ZrRuAu2 [#123]; HSE06; mean density of states in a window of roughly ±0.2 eV centred on EF: 0.154 states/eV per atom; average Fermi velocity: 4.451 10⁵ m/s
Ni2P [P-62m]; MS-B86bl; mean density of states in a window of roughly ±0.2 eV centred on EF: 0.565 states/eV per atom
Zr3Ti3Sn2P [#189]; vdW-DF-cx; mean density of states in a window of roughly ±0.2 eV centred on EF: 0.401 states/eV per atom
Hf2RuRh [#123]; r2SCAN; mean density of states in a window of roughly ±0.2 eV centred on EF: 0.623 states/eV per atom; average Fermi velocity: 4.455 10⁵ m/s; isotropically averaged Drude plasma energy: 5.270 eV; ωp (basal plane): 5.255 eV; ωp ∥ c: 5.301 eV; orientationally averaged ρλ figure of merit: 10.45 10⁻¹⁶ Ω m²